Formula & System & Functional & Result \\
\hline
the first transition state in the aqueous cleavage of the Al-N bond of AlF2(H2O)-NHAl(OH)2(H2O) (a cluster model of AlN) by H2O2 (keeping its O-O bond) & 3 further explicit waters, etchant at 1 mol/L, a path on which the metal first binds the new group; at this point: Al-O forms & ωB97M-V/SMD//B3LYP-D4 & Wiberg bond order (WBO) of the aluminum–nitrogen bond to the leaving group 0.47; charge of the central Al in Knizia's intrinsic atomic orbital scheme 1.57 e; IAO-derived partial atomic charge on the N being displaced -1.06 e; Wiberg bond index of the forming Al–O bond 0.14 \\
the first transition state in the aqueous cleavage of the Al-N bond of Al(OH)F(H2O)-NHAl(OH)2(H2O) (a cluster model of AlN) by F⁻ & 3 further explicit waters, etchant at 1 mol/L, a path on which the metal first binds the new group; at this point: Al-F forms and H transfer & ωB97M-V/SMD//B3LYP-D4 & Wiberg bond order (WBO) of the aluminum–nitrogen bond to the leaving group 0.44; charge of the central Al in Knizia's intrinsic atomic orbital scheme 1.53 e; IAO-derived partial atomic charge on the N being displaced -1.06 e; Wiberg bond index of the forming Al–F bond 0.11 \\